Relaxed structures from a DFT study of these cases:
- MoCl5 adsorbed on a full inhibitor layer of 1,2-ethanedithiol (bound by ethanedithiol → C2H5S2* + ½ H2; 3.4 per nm²) on bare TiN(100)
- the reaction MoCl5 → MoCl4* + Cl* at a full inhibitor layer of 1,2-ethanedithiol (bound by ethanedithiol → C2H5S2* + ½ H2; 3.4 per nm²) on bare TiN(100)
- the reaction MoCl5 → MoCl5* (between the inhibitors) at a full inhibitor layer of 1,2-ethanedithiol (bound by ethanedithiol → C2H5S2* + ½ H2; 3.4 per nm²) on bare TiN(100)
- the reaction [C2H5S2]* + MoCl5 → Cl* + [C2H5S2]MoCl4* at a full inhibitor layer of 1,2-ethanedithiol (bound by ethanedithiol → C2H5S2* + ½ H2; 3.4 per nm²) on bare TiN(100)
- MoCl5 adsorbed on a full inhibitor layer of 1,2-ethanedithiol (bound by ethanedithiol → C2H5S2* + ½ H2; 3.4 per nm²), less one molecule per cell, on bare TiN(100)
- the reaction [C2H5S2]* + MoCl5 → Cl* + [C2H5S2]MoCl4* at a full inhibitor layer of 1,2-ethanedithiol (bound by ethanedithiol → C2H5S2* + ½ H2; 3.4 per nm²), less one molecule per cell, on bare TiN(100)

They can include metastable forms and reference structures, such as a clean host or a free molecule. Learned potentials proposed many of the starting structures, and made any amorphous part.

A slab (C10Cl5H25MoN80S10Ti80, net moment 2.6 μB), relaxed in r2SCAN+rVV10 with the first 80 atoms held:
211
Lattice="13.3585 0 0 0 13.3585 0 0 0 25" pbc="T T F"
N 0 0 6
N 6.679 0 6
Ti 4.676 0.668 6
Ti 11.355 0.668 6
N 2.672 1.336 6
N 9.351 1.336 6
Ti 0.668 2.004 6
Ti 7.347 2.004 6
N 5.343 2.672 6
N 12.023 2.672 6
Ti 3.34 3.34 6
Ti 10.019 3.34 6
N 1.336 4.008 6
N 8.015 4.008 6
Ti 6.011 4.676 6
Ti 12.691 4.676 6
N 4.008 5.343 6
N 10.687 5.343 6
Ti 2.004 6.011 6
Ti 8.683 6.011 6
N 0 6.679 6
N 6.679 6.679 6
Ti 4.676 7.347 6
Ti 11.355 7.347 6
N 2.672 8.015 6
N 9.351 8.015 6
Ti 0.668 8.683 6
Ti 7.347 8.683 6
N 5.343 9.351 6
N 12.023 9.351 6
Ti 3.34 10.019 6
Ti 10.019 10.019 6
N 1.336 10.687 6
N 8.015 10.687 6
Ti 6.011 11.355 6
Ti 12.691 11.355 6
N 4.008 12.023 6
N 10.687 12.023 6
Ti 2.004 12.691 6
Ti 8.683 12.691 6
Ti 0 0 8.112
Ti 6.679 0 8.112
N 4.676 0.668 8.112
N 11.355 0.668 8.112
Ti 2.672 1.336 8.112
Ti 9.351 1.336 8.112
N 0.668 2.004 8.112
N 7.347 2.004 8.112
Ti 5.343 2.672 8.112
Ti 12.023 2.672 8.112
N 3.34 3.34 8.112
N 10.019 3.34 8.112
Ti 1.336 4.008 8.112
Ti 8.015 4.008 8.112
N 6.011 4.676 8.112
N 12.691 4.676 8.112
Ti 4.008 5.343 8.112
Ti 10.687 5.343 8.112
N 2.004 6.011 8.112
N 8.683 6.011 8.112
Ti 0 6.679 8.112
Ti 6.679 6.679 8.112
N 4.676 7.347 8.112
N 11.355 7.347 8.112
Ti 2.672 8.015 8.112
Ti 9.351 8.015 8.112
N 0.668 8.683 8.112
N 7.347 8.683 8.112
Ti 5.343 9.351 8.112
Ti 12.023 9.351 8.112
N 3.34 10.019 8.112
N 10.019 10.019 8.112
Ti 1.336 10.687 8.112
Ti 8.015 10.687 8.112
N 6.011 11.355 8.112
N 12.691 11.355 8.112
Ti 4.008 12.023 8.112
Ti 10.687 12.023 8.112
N 2.004 12.691 8.112
N 8.683 12.691 8.112
Ti 11.367 0.633 10.231
Ti 4.687 0.663 10.231
N 2.678 1.34 10.248
N 9.359 1.328 10.244
Ti 0.681 2.013 10.224
Ti 7.344 1.984 10.213
N 5.334 2.679 10.237
N 12.016 2.67 10.249
Ti 3.3 3.34 10.238
Ti 10.001 3.36 10.242
N 8.009 3.993 10.249
Ti 6.04 4.695 10.234
Ti 12.708 4.681 10.233
N 4.004 5.343 10.24
N 10.681 5.339 10.243
Ti 1.982 6.029 10.227
Ti 8.66 5.991 10.225
Ti 4.688 7.344 10.217
Ti 11.356 7.329 10.222
N 2.676 8.018 10.246
N 9.349 8.013 10.242
Ti 0.672 8.695 10.223
Ti 7.337 8.668 10.236
N 5.342 9.358 10.242
Ti 3.322 10.019 10.244
Ti 10.028 10.041 10.232
Ti 12.72 11.348 10.24
Ti 6.042 11.369 10.226
N 4.009 12.024 10.246
Ti 1.988 12.715 10.234
N 0.001 0.005 10.261
N 1.332 4.018 10.253
N 6.678 6.68 10.254
N 13.35 6.69 10.277
N 12.024 9.347 10.277
N 1.346 10.696 10.253
N 8.021 10.675 10.252
N 10.694 12.017 10.268
Ti 8.667 12.673 10.25
N 6.682 13.356 10.253
Ti 9.359 1.318 12.231
Ti 5.333 2.659 12.222
Ti 12.019 2.666 12.247
Ti 4.008 5.345 12.223
N 11.273 7.32 12.245
Ti 9.338 8.005 12.225
N 0.719 8.706 12.247
Ti 5.349 9.337 12.231
Ti 4.019 12.033 12.237
N 4.68 0.67 12.334
N 11.338 0.669 12.322
Ti 2.663 1.375 12.34
N 0.668 2.028 12.285
N 7.344 1.99 12.276
Ti 7.986 3.987 12.338
N 5.992 4.672 12.34
N 12.668 4.69 12.332
Ti 10.68 5.323 12.331
N 2.004 6.032 12.301
N 8.676 5.993 12.305
N 4.68 7.345 12.305
Ti 2.675 8.031 12.323
N 7.344 8.679 12.345
N 10.021 9.984 12.314
Ti 8.016 10.706 12.342
N 6.007 11.344 12.329
N 12.723 11.355 12.317
N 2.022 12.724 12.312
Ti 0.002 0.02 12.362
N 10.012 3.312 12.371
N 3.344 3.368 12.38
Ti 1.318 4.042 12.448
Ti 13.308 6.707 12.378
Ti 12.044 9.334 12.399
N 3.366 10.031 12.381
Ti 1.367 10.71 12.408
Ti 10.722 11.99 12.371
N 8.695 12.688 12.375
Ti 6.676 0.008 12.453
Ti 6.667 6.663 12.471
S 12.738 8.114 14.495
H 5.291 4.181 14.602
Cl 13.198 0.535 14.761
S 0.84 4.324 14.8
H 10.338 7.885 14.818
Cl 11.043 11.339 14.816
S 6.515 0.186 14.878
S 3.184 1.425 14.944
H 7.154 2.234 14.906
S 6.912 6.871 14.889
S 2.86 7.469 14.896
S 1.338 10.885 14.852
H 8.934 13.22 14.913
S 7.592 3.566 14.971
S 10.589 5.061 14.957
H 9.316 5.529 15.006
H 1.784 6.635 14.984
S 8.028 10.322 14.992
H 6.713 10.077 15.129
H 3.61 10.213 15.224
H 2.794 0.219 15.422
H 3.179 4.241 15.441
C 11.236 7.741 15.432
C 5.966 4.235 15.46
C 8.119 13.098 15.628
C 2.685 10.115 15.801
C 2.243 3.882 15.876
C 6.064 5.658 15.964
C 11.252 6.36 16.047
H 5.05 6.025 16.147
C 2.307 2.406 16.215
H 5.585 3.576 16.244
H 11.21 8.504 16.216
C 2.428 8.676 16.209
C 8.145 11.701 16.203
H 12.262 6.04 16.305
Mo 12.993 11.974 16.326
H 1.315 1.983 16.356
H 8.3 0.436 16.452
H 1.381 8.529 16.47
H 2.773 10.727 16.702
H 9.093 11.539 16.718
H 2.091 4.432 16.809
H 6.608 5.68 16.911
H 10.635 6.317 16.947
H 7.327 11.543 16.905
H 2.887 2.245 17.126
H 3.054 8.422 17.067
Cl 12.754 10.023 17.63
Cl 1.473 12.766 17.608
Cl 11.422 13.231 17.555

A slab (C10H25N80S10Ti80), relaxed in r2SCAN+rVV10 with the first 80 atoms held:
205
Lattice="13.3585 0 0 0 13.3585 0 0 0 25" pbc="T T F"
N 0 0 6
N 6.679 0 6
Ti 4.676 0.668 6
Ti 11.355 0.668 6
N 2.672 1.336 6
N 9.351 1.336 6
Ti 0.668 2.004 6
Ti 7.347 2.004 6
N 5.343 2.672 6
N 12.023 2.672 6
Ti 3.34 3.34 6
Ti 10.019 3.34 6
N 1.336 4.008 6
N 8.015 4.008 6
Ti 6.011 4.676 6
Ti 12.691 4.676 6
N 4.008 5.343 6
N 10.687 5.343 6
Ti 2.004 6.011 6
Ti 8.683 6.011 6
N 0 6.679 6
N 6.679 6.679 6
Ti 4.676 7.347 6
Ti 11.355 7.347 6
N 2.672 8.015 6
N 9.351 8.015 6
Ti 0.668 8.683 6
Ti 7.347 8.683 6
N 5.343 9.351 6
N 12.023 9.351 6
Ti 3.34 10.019 6
Ti 10.019 10.019 6
N 1.336 10.687 6
N 8.015 10.687 6
Ti 6.011 11.355 6
Ti 12.691 11.355 6
N 4.008 12.023 6
N 10.687 12.023 6
Ti 2.004 12.691 6
Ti 8.683 12.691 6
Ti 0 0 8.112
Ti 6.679 0 8.112
N 4.676 0.668 8.112
N 11.355 0.668 8.112
Ti 2.672 1.336 8.112
Ti 9.351 1.336 8.112
N 0.668 2.004 8.112
N 7.347 2.004 8.112
Ti 5.343 2.672 8.112
Ti 12.023 2.672 8.112
N 3.34 3.34 8.112
N 10.019 3.34 8.112
Ti 1.336 4.008 8.112
Ti 8.015 4.008 8.112
N 6.011 4.676 8.112
N 12.691 4.676 8.112
Ti 4.008 5.343 8.112
Ti 10.687 5.343 8.112
N 2.004 6.011 8.112
N 8.683 6.011 8.112
Ti 0 6.679 8.112
Ti 6.679 6.679 8.112
N 4.676 7.347 8.112
N 11.355 7.347 8.112
Ti 2.672 8.015 8.112
Ti 9.351 8.015 8.112
N 0.668 8.683 8.112
N 7.347 8.683 8.112
Ti 5.343 9.351 8.112
Ti 12.023 9.351 8.112
N 3.34 10.019 8.112
N 10.019 10.019 8.112
Ti 1.336 10.687 8.112
Ti 8.015 10.687 8.112
N 6.011 11.355 8.112
N 12.691 11.355 8.112
Ti 4.008 12.023 8.112
Ti 10.687 12.023 8.112
N 2.004 12.691 8.112
N 8.683 12.691 8.112
N 0 0.003 10.243
Ti 4.672 0.657 10.233
Ti 11.351 0.662 10.227
N 2.675 1.336 10.237
N 9.352 1.335 10.247
Ti 0.69 2.032 10.242
Ti 7.351 1.987 10.229
N 5.342 2.674 10.243
N 12.018 2.672 10.247
Ti 3.316 3.336 10.215
Ti 10 3.361 10.249
N 8.01 4.001 10.247
Ti 6.038 4.694 10.246
Ti 12.7 4.674 10.228
N 4.005 5.34 10.243
N 10.685 5.342 10.246
Ti 1.984 6.008 10.242
Ti 8.67 5.999 10.233
Ti 4.681 7.341 10.216
Ti 11.358 7.34 10.218
N 2.672 8.009 10.237
N 9.352 8.013 10.236
Ti 0.674 8.702 10.236
Ti 7.346 8.671 10.223
N 5.344 9.356 10.24
Ti 3.325 10.013 10.222
Ti 10.025 10.024 10.246
N 8.018 10.679 10.242
Ti 12.709 11.324 10.226
N 10.692 12.019 10.247
Ti 2.003 12.696 10.218
Ti 8.66 12.681 10.221
N 6.674 0.001 10.26
N 1.333 4.016 10.258
N 6.68 6.681 10.255
N 13.356 6.688 10.264
N 12.023 9.344 10.263
N 1.342 10.691 10.26
Ti 6.032 11.374 10.254
N 4.009 12.018 10.255
Ti 9.347 1.323 12.246
Ti 5.35 2.658 12.228
Ti 12.017 2.669 12.237
Ti 4 5.336 12.234
Ti 9.347 8.007 12.225
Ti 5.358 9.341 12.228
Ti 10.702 12.009 12.239
Ti 0 13.356 12.231
N 4.664 0.666 12.337
Ti 2.678 1.366 12.318
N 7.346 2.008 12.316
N 3.358 3.342 12.3
Ti 8.001 4.02 12.335
N 12.685 4.677 12.31
Ti 10.687 5.34 12.318
N 2.003 6.024 12.338
N 8.688 6.011 12.331
Ti 13.337 6.708 12.304
N 4.671 7.343 12.301
N 11.315 7.33 12.256
Ti 2.681 8.027 12.311
N 0.702 8.7 12.32
N 7.353 8.69 12.321
N 3.372 9.998 12.298
Ti 8.019 10.701 12.323
Ti 3.988 12.007 12.276
N 1.996 12.721 12.282
N 8.706 12.683 12.312
N 11.354 0.661 12.39
N 0.654 2.007 12.375
N 10.02 3.326 12.397
N 5.99 4.675 12.363
Ti 6.665 6.684 12.416
Ti 12.044 9.34 12.39
N 10.031 10.012 12.385
Ti 1.35 10.69 12.39
N 6 11.347 12.388
N 12.692 11.356 12.365
Ti 6.658 13.357 12.413
Ti 1.316 4.022 12.451
H 10.067 8 14.497
H 5.429 4.416 14.708
S 12.447 8.402 14.726
S 2 11.404 14.723
S 6.948 0.521 14.829
H 0.47 1.512 14.768
S 1.565 4.468 14.837
H 5.724 11.057 14.799
S 2.865 1.464 14.944
S 6.802 7.208 14.856
S 2.859 7.697 14.911
S 7.777 4 15.004
S 11.169 5.226 14.957
S 8.098 10.741 14.98
H 2.795 0.098 15.073
H 7.894 9.404 15.143
H 7.54 2.654 15.162
H 10.099 4.47 15.283
H 1.576 7.501 15.289
C 10.786 7.979 15.329
C 6.114 4.542 15.548
C 1.168 1.755 15.57
H 4.124 9.579 15.551
C 6.441 11.214 15.606
C 0.996 3.193 16.011
C 6.12 5.978 16.027
C 10.666 6.641 16.022
H 10.462 8.76 16.023
C 3.207 9.15 15.958
C 2.101 10.185 16.071
C 6.404 12.655 16.068
H 13.295 3.368 16.221
H 5.083 6.25 16.247
H 1.128 9.702 16.179
H 5.812 3.865 16.35
H 9.627 6.466 16.309
H 1.008 1.065 16.401
H 6.215 10.537 16.432
H 5.373 12.887 16.353
H 1.554 3.368 16.934
H 6.7 6.063 16.949
H 11.306 6.603 16.904
H 3.441 8.744 16.946
H 7.037 12.788 16.948
H 2.285 10.765 16.98

A slab (C10Cl5H25MoN80S10Ti80, net moment 2.7 μB), relaxed in r2SCAN+rVV10 with the first 80 atoms held:
211
Lattice="13.3585 0 0 0 13.3585 0 0 0 25" pbc="T T F"
N 0 0 6
N 6.679 0 6
Ti 4.676 0.668 6
Ti 11.355 0.668 6
N 2.672 1.336 6
N 9.351 1.336 6
Ti 0.668 2.004 6
Ti 7.347 2.004 6
N 5.343 2.672 6
N 12.023 2.672 6
Ti 3.34 3.34 6
Ti 10.019 3.34 6
N 1.336 4.008 6
N 8.015 4.008 6
Ti 6.011 4.676 6
Ti 12.691 4.676 6
N 4.008 5.343 6
N 10.687 5.343 6
Ti 2.004 6.011 6
Ti 8.683 6.011 6
N 0 6.679 6
N 6.679 6.679 6
Ti 4.676 7.347 6
Ti 11.355 7.347 6
N 2.672 8.015 6
N 9.351 8.015 6
Ti 0.668 8.683 6
Ti 7.347 8.683 6
N 5.343 9.351 6
N 12.023 9.351 6
Ti 3.34 10.019 6
Ti 10.019 10.019 6
N 1.336 10.687 6
N 8.015 10.687 6
Ti 6.011 11.355 6
Ti 12.691 11.355 6
N 4.008 12.023 6
N 10.687 12.023 6
Ti 2.004 12.691 6
Ti 8.683 12.691 6
Ti 0 0 8.112
Ti 6.679 0 8.112
N 4.676 0.668 8.112
N 11.355 0.668 8.112
Ti 2.672 1.336 8.112
Ti 9.351 1.336 8.112
N 0.668 2.004 8.112
N 7.347 2.004 8.112
Ti 5.343 2.672 8.112
Ti 12.023 2.672 8.112
N 3.34 3.34 8.112
N 10.019 3.34 8.112
Ti 1.336 4.008 8.112
Ti 8.015 4.008 8.112
N 6.011 4.676 8.112
N 12.691 4.676 8.112
Ti 4.008 5.343 8.112
Ti 10.687 5.343 8.112
N 2.004 6.011 8.112
N 8.683 6.011 8.112
Ti 0 6.679 8.112
Ti 6.679 6.679 8.112
N 4.676 7.347 8.112
N 11.355 7.347 8.112
Ti 2.672 8.015 8.112
Ti 9.351 8.015 8.112
N 0.668 8.683 8.112
N 7.347 8.683 8.112
Ti 5.343 9.351 8.112
Ti 12.023 9.351 8.112
N 3.34 10.019 8.112
N 10.019 10.019 8.112
Ti 1.336 10.687 8.112
Ti 8.015 10.687 8.112
N 6.011 11.355 8.112
N 12.691 11.355 8.112
Ti 4.008 12.023 8.112
Ti 10.687 12.023 8.112
N 2.004 12.691 8.112
N 8.683 12.691 8.112
N 0.003 0.005 10.246
Ti 11.344 0.644 10.222
N 2.675 1.334 10.249
Ti 0.697 2.037 10.247
Ti 7.349 1.983 10.224
N 12.025 2.67 10.244
Ti 3.325 3.33 10.236
Ti 10.011 3.342 10.221
N 8.008 4.001 10.245
Ti 6.007 4.682 10.231
Ti 12.701 4.686 10.229
N 3.997 5.346 10.25
N 10.679 5.34 10.236
Ti 8.66 6.009 10.22
Ti 11.362 7.337 10.203
Ti 4.689 7.356 10.246
N 9.345 8.02 10.23
Ti 0.675 8.705 10.24
Ti 7.319 8.665 10.227
N 5.34 9.353 10.25
Ti 3.338 10.001 10.233
Ti 10.036 10.039 10.235
Ti 12.694 11.337 10.225
Ti 6.013 11.354 10.227
N 4.009 12.025 10.248
Ti 2.005 12.687 10.222
Ti 8.697 12.705 10.228
Ti 4.677 0.682 10.258
N 9.357 1.338 10.25
N 5.343 2.674 10.256
N 1.335 4.018 10.264
Ti 1.981 6.006 10.256
N 6.672 6.674 10.256
N 13.357 6.693 10.276
N 2.671 8.007 10.253
N 12.023 9.346 10.261
N 1.342 10.691 10.26
N 8.019 10.685 10.257
N 10.694 12.019 10.258
N 6.68 13.352 10.251
Ti 12.021 2.677 12.234
Ti 3.997 5.341 12.244
N 11.282 7.323 12.215
Ti 9.338 8.016 12.214
Ti 0 13.35 12.235
N 11.383 0.671 12.315
Ti 2.677 1.362 12.349
N 7.363 1.987 12.291
Ti 5.356 2.65 12.33
N 3.352 3.346 12.332
N 10.019 3.354 12.308
Ti 7.997 4.004 12.262
N 5.993 4.68 12.291
N 12.665 4.684 12.322
Ti 10.664 5.338 12.308
N 8.683 6.009 12.315
Ti 13.31 6.705 12.346
Ti 2.669 8.041 12.335
N 0.696 8.71 12.308
N 7.357 8.68 12.333
Ti 5.355 9.35 12.328
N 3.362 10.014 12.303
N 10.013 9.997 12.349
Ti 8.015 10.696 12.274
N 5.995 11.347 12.285
N 12.701 11.345 12.324
Ti 4.001 12.017 12.251
N 2.006 12.711 12.294
N 8.722 12.691 12.293
N 4.685 0.66 12.398
Ti 9.378 1.348 12.354
N 0.654 2.01 12.361
N 1.99 6.025 12.365
N 4.675 7.341 12.36
Ti 12.043 9.345 12.37
Ti 1.347 10.7 12.44
Ti 10.688 12.008 12.392
Ti 6.707 13.347 12.361
Ti 1.306 4.026 12.49
Ti 6.682 6.66 12.458
H 10.028 7.926 14.461
S 12.449 8.19 14.596
H 0.247 1.369 14.689
H 4.604 5.505 14.667
S 7.209 12.738 14.724
Cl 9.627 1.725 14.776
S 6.364 3.068 14.753
S 1.818 11.311 14.769
Cl 10.768 11.855 14.823
H 4.838 12.583 14.85
S 1.381 4.367 14.879
S 6.873 6.361 14.879
S 6.043 9.738 14.932
S 2.642 1.392 14.985
S 10.724 5.071 14.964
S 2.654 7.741 14.963
H 2.586 0.029 15.121
H 9.428 4.726 15.112
H 1.483 7.094 15.129
C 10.786 7.887 15.259
C 0.903 1.637 15.518
C 5.359 5.525 15.463
H 6.677 2.015 15.561
C 5.642 12.401 15.571
H 5.937 8.622 15.681
H 10.553 8.724 15.924
C 0.667 3.067 15.952
H 12.947 3.227 16.041
C 5.578 4.125 16.002
C 10.641 6.583 16.01
H 0.456 9.752 15.971
C 1.468 10.13 16.104
C 5.54 11.008 16.149
H 0.709 0.946 16.34
H 4.62 3.686 16.289
H 4.913 6.13 16.255
C 2.455 8.993 16.278
Mo 9.144 13.143 16.282
H 3.467 9.36 16.423
H 5.538 13.128 16.383
H 9.675 6.54 16.514
H 4.512 10.849 16.472
H 11.433 6.476 16.751
H 1.111 3.236 16.934
H 6.254 4.129 16.858
H 1.486 10.713 17.03
H 6.233 10.89 16.983
H 2.19 8.41 17.164
Cl 7.597 1.116 17.533
Cl 8.742 11.141 17.456
Cl 10.985 0.48 17.565
